Computed values

Q: What does HSE06 give for interstitial hydrogen (H_i) in ordered Hf0.5Zr0.5O2 [Pc] (polar orthorhombic phase, Hf and Zr in alternate (001) planes, charge 0, spin 1/2, about C1 symmetry, nucleus: Zr with 7 O at 2.10 to 2.29 Å and 1 H at 2.56 Å, with the most spin) (remark: hardly checked against measurements for such a metal; this charge is never the stable one; the orbital term is left out, and may be large; the isotropic part lacks core polarization)?
A: The ⁹¹Zr anisotropic hyperfine coupling constant b (A∥ = a + 2b) is -17.3 MHz.